Calculated properties

Q: What does HSE06-D3(BJ)//r2SCAN+rVV10 give for the etch step *GaCl2 + HCl(g) → *GaCl2-Cl + H (on 1 P), where Cl is shared with Ga (HCl splitting its H-Cl bond; once the site has reacted with 2 HCl) on bare (110) facet of GaP (1.25 nm^2 surface supercell) (remark: not checked against measurements)?
A: The energy barrier referenced to an intermediate is 1.35 eV, the ETS relative to the separated reactants is -0.25 eV and the reverse barrier height referenced to an intermediate is 1.74 eV.

Task: estimate the r2SCAN+rVV10 result for the reaction AsH2C(CH3)3(g) → AsHC(CH3)3* + H* (dissociative adsorption; AsHC(CH3)3 goes to the Ge rest atom and H to the Ge adatom) at an adatom and the nearest rest atom (bare Ge and bare Ge) on clean Ge(111)-(2×2) adatom reconstruction (periodic surface cell, 1.66 nm²) (remark: this method missed its lab check on barriers).
Answer: transition-state energy relative to the adsorbed state 0.13 eV, TS energy vs. separated reactants -0.41 eV, backward reaction barrier 0.84 eV and energetic span δE, max(Ej − Ei) with state j after state i 0.13 eV

Task: estimate the rev-vdW-DF2//r2SCAN+rVV10 result for the reaction Mg-O-H* + AlMe3 → Mg-O-AlMe2* + CH4 (next cycle's ligand exchange; following O-H* + MgCp2 → O-Mg(C5H5)* + CpH and then O-Mg(C5H5)* + H2O → O-Mg(OH)* + CpH; the grafted Mg is bonded to two O and one OH of the surface) on α-cristobalite SiO2(101) surface with 4.9 single silanol groups/nm² (slab area 1.63 nm² per cell) (remark: r2SCAN+rVV10 missed its lab check on barriers; other bonds change too; the reference surface relaxed to a lower form; the starting fragment isn't quite the equation's; the surface rearranged as it relaxed).
Answer: transition-state energy above the adsorbed reactants 1.08 eV

Q: What does r2SCAN+rVV10 give for the reaction Co(CO)3(NO) → Co(CO)2(NO)* + CO (neutral ligand's displacement) on β-Si3N4(0001) with 6.0 NH2 and 6.0 NH per nm² (1.50 nm² cell) (remark: not checked against measurements; a higher saddle may lie on the way)?
A: The transition-state energy relative to the adsorbed state is 1.10 eV, the TS energy vs. separated reactants is 0.67 eV, the barrier for the back reaction of the adsorbed products is 0.63 eV and the ΔE‡_overall, largest rise from any state to a subsequent one, desorption step included is 1.10 eV.